CoSi in Pnma, #62, +1% uniaxial strain along [010]
functional: SevenNet-0 (machine-learned potential)
E_strain: 0.335 meV per atom
applied uniaxial stress (σ > 0 for tension): 0.889 GPa

MgTiPtZn in F-43m
functional: PBEsol
heat of formation: -0.58 eV per atom

wurtzite GaN in P63mc
functional: HISS
calculated E_gap: 4.23 eV
experimental value: band gap = 3.4 eV (2H)

Cd2La3In in P4/mmm, #123
functional: SevenNet-0 (machine-learned potential)
compression modulus: 44 GPa

BeGePAs in Cc
functional: MS-PBEl
harmonic average of the effective mass of holes over crystal directions: 0.245 m_0

CaZn3S2Se2 in R3m, #160
functional: MS0
heat of formation: -0.95 eV per atom

LiYPdSn in F-43m
functional: SCAN
average volume per atom: 18.7 Å³ per atom

HgBe3S3Se in R3m, #160
functional: PBEsol+D3(BJ)
average volume per atom: 16.8 Å³ per atom